DFT results

barium bismuth oxide (Ba7Bi8O24) (R32, rhombohedral) by r²SCAN => mass density 7.77 g/cc, energy relative to the most stable decomposition products 9 meV atom⁻¹, cohesion energy 4.45 eV per atom, total density of states (TDOS) at EF 0.12 per eV per atom
NaLi5Zn3S6 (P31m) by r²SCAN => mass density 2.86 g/cc, energy relative to the most stable decomposition products 30 meV atom⁻¹, cohesion energy 3.32 eV per atom